Calculated properties

At the binary-encounter-Bethe (BEB) theory on Hartree-Fock orbitals with an ωB97M-V threshold level, gaseous PF3 (name: phosphorus trifluoride) (remark: not checked against measurements) shows an electron-impact ionization rate coefficient (Maxwellian electrons, kT = 2 eV) of 2.7e-17 m³/s, an electron-impact ionization rate coefficient (Maxwellian electrons, kT = 3 eV) of 3e-16 m³/s, an electron-impact ionization rate coefficient (Maxwellian electrons, kT = 5 eV) of 2.8e-15 m³/s and an electron-impact ionization rate coefficient (Maxwellian electrons, kT = 10 eV) of 2.1e-14 m³/s.
At the scalar-relativistic r2SCAN level, an isolated S⁰–Tc⁰ atom pair (lowest electronic state found, the interaction energy over the bare nuclei's repulsion) (remark: not checked against measurements; r2SCAN's free Tc atom has a configuration that isn't the lowest in CCSD(T)) shows a screening function (0.9 Å apart) of 0.0156, a screening function (1 Å apart) of 0.0106, a screening function (1.1 Å apart) of 0.00718, a screening function (1.2 Å apart) of 0.00481, a screening function (1.3 Å apart) of 0.00313 and a screening function (1.4 Å apart) of 0.00186.
According to RPBE at r2SCAN's lattice, an oxygen–chlorine defect pair (O$_\text{i}$–Cl$_\text{O}$) in α-Al$_{2}$O$_{3}$ (charge +1, C1 symmetry, local vibrational mode: the only one, mainly a stretch of O-O) (remark: its lab check passed, but had no case like this; the structure may be metastable in r2SCAN) has a harmonic wavenumber of 1102 cm-1.
According to r2SCAN+rVV10, a wurtzite Ga$_{0.67}$Sc$_{0.33}$N(0001) film sandwiched between N-terminated TiN(111) electrodes under short-circuit conditions (8 cation planes thick, ordered alloy with zigzag chains of the rarer cation, rock-salt TiN strained to fit the film, abrupt single-domain model, planes counted from the interface that the polarization points away from) (remark: not checked against measurements) has a density of states at the Fermi level in cation plane 7 of 0.0020 per eV per cation and a density of states at the Fermi level in cation plane 8 of 0.0083 per eV per cation.
At the r2SCAN on r2SCAN+rVV10 geometries level, a Cl atom (no bond to the surface; accepting 2 H bonds from N) of reacted Cl2 (split into Cl (on Si) and Cl (with no bond to the surface)) on NH$_{2}$/H-terminated Si(100)-(2×1) (one of each per dimer, all NH$_{2}$ on the same side of the dimer row) (coverage 0.85 per nm²) (remark: other products may be lower) shows a Bader charge of Cl (ground state) of -0.76 e, a Bader charge of Cl (with the core hole, counting its charge) of 0.01 e and an adsorbate's gain of Bader electrons with the core hole (which overstates the charge transfer) of 0.23.
At the r2SCAN level, an O atom (bonded to 1 In, 1 Ga and 2 Zn; 2.28 Å from the defect) at an O vacancy holding two H (charge +2; as one H on metal and a hydroxyl; the missing O was bonded to 1 Ga and 3 Zn; nearest metals Zn at 1.8 Å, Zn at 1.9 Å, Zn at 2.1 Å, Ga at 2.4 Å and In at 3.4 Å) in amorphous In-Ga-Zn-O (In:Ga:Zn = 1:2:1) (remark: not checked against measurements; a learned potential made the glass; without the cell's charged background, about 0.2 eV higher per unit of positive charge; with the core hole its sign may differ) shows an initial-state O 1s binding-energy shift (relative to its element's mean in the defect-free film) of 0.28 eV and an initial-state O 1s binding-energy shift (relative to the same atom without the defect) of 1.15 eV.
According to PBEsol ΔSCF on r2SCAN+rVV10 geometries, a C atom (bonded to 2 O and C, and to W of the surface) of intact adsorbed acetic acid on bare W(110) slab (coverage 0.88 per nm²) (remark: not checked against measurements; at best metastable, as a reacted form is lower) has a core-level C 1s binding-energy shift (relative to C bonded to 2 O and C in gaseous AcOH, after adding the adsorbate-free surface's work function) of -3.60 eV.
According to rev-vdW-DF2, the reaction MoF6* → MoF5* + F* on Mo(110) precovered with 10.7 NH per nm² (1.12 nm² cell) (remark: DFT didn't follow the whole path) has a Mo-F distance in the transition state (breaking bond) of 2.38 Å, a magnitude of the transition state's imaginary frequency (rigid slab) of 122 cm-1, a net Bader charge on the adsorbate in the transition state of -2.14 e and a zero-point correction to the forward barrier of 0.03 eV.